Ba₂CaO₆U in C2/m, No. 12, v_U defect, in the growth that favours it most / r2SCAN with HSE06 band edges (remark: further charges may be stable) / charge-state -2 formation energy (EF at the VB maximum) 10.58 eV / charge-state -3 formation energy (EF at the VB maximum) 13.40 eV / charge-state -4 formation energy (EF at the VB maximum) 15.89 eV / charge-state -6 formation energy (EF at the VB maximum) 21.73 eV
Na₄O₈Pt₃Ti in C2/m, No. 12, self-trapped hole polaron / r2SCAN / polaron binding energy 0.28 eV / level energy relative to the VBM (E − E_VBM) 0.81 eV / lattice distortion energy 0.53 eV
MgNa₄O₆Te in C2, No. 5, F_O defect, site 4c at 0.24 0.35 0.71 / r2SCAN with HSE06 band edges / zero-phonon transition energy for hole capture by the q = 0 defect 3.32 eV / lattice relaxation energy for hole capture by the 0 charge state 1.58 eV / mean phonon energy ħω for hole capture at q = 0 57 meV / Huang–Rhys factor S (lower bound, hole capture, q = 0) 27.6 / classical NMP hole-capture barrier (initial charge state 0) 0.48 eV / free-to-bound emission peak (radiative hole capture, initial q = 0) 1.74 eV
BaO₃Sn₂(010) slab in C2/c, No. 15, terminated by Ba over O, from the bulk band edges / r2SCAN / CBM depth below vacuum 0.6 eV